We ran DFT (LDA) on Ni5 Rh4 Ru1 [P3m1] and found that its calculated bandgap is 0.0 eV.

When Co2 Ir1 Ni1 [P4/mmm] is calculated with MACE-MPA-0 (machine-learned potential), the formation energy is 0.0 eV atom⁻¹.